an O vacancy near the interface of nitrided SiO2 on 4H-SiC(11-20) (2.0 Å into the amorphous SiO2 from interface 1, at a site bonded to 2 Si) was studied in hybrid DFT (HSE06) (remark: one site in one model; one charge is only metastable; this method missed its lab check; includes rebonding), where its mass-weighted atomic displacement on charge capture or emission, ΔQ (+2/0) equals 13.7 amu^½ Å.
Within r2SCAN ΔSCF on HSE06 geometries, a Zn atom (bonded to 2 O at 1.96 to 2.09 Å and 1 Ga at 2.38 Å; 1.7 Å from the defect's centre; 0.1 Å into the amorphous Al2O3 from the interface) at an O vacancy (charge 0; 1.0 Å into the amorphous InGaZn4O7 from the interface) in a stack of a-Al2O3 on a-InGaZn4O7 (remark: atoms' shifts narrowly missed their lab check; one small model of the interface; includes a wider rearrangement of the stack; atoms move off their sites; includes this model's interface dipole) is found to have a Zn 2p binding energy shift relative to the average inside the defect-free amorphous InGaZn4O7 of 0.50 eV.
An In atom (bonded to 6 O; to 5 O without the defect; 2.64 Å from the defect) at interstitial H (charge +1; as a hydroxyl; nearest metals Zn at 2.4 Å, Zn at 2.5 Å, Zn at 2.5 Å, In at 2.6 Å and In at 3.0 Å) in amorphous In-Ga-Zn oxide (In:Ga:Zn = 2:1:2) was studied in DFT (r2SCAN) (remark: such values missed their lab check, which had only other elements; a learned potential made the glass; includes a lasting rearrangement of the glass), where its ¹¹⁵In NQCC (C_Q) equals -202 MHz and its quadrupole asymmetry parameter η equals 0.87.
oxygen vacancy in amorphous Ga–Sn–O (Ga:Sn = 1:1) (average over sites) was studied in HSE06 (relaxed in HSE06) (remark: a learned potential made the glass; not checked against measurements), where its lowest single-hop migration barrier of the vacancy in charge state +2 equals 0.70 eV.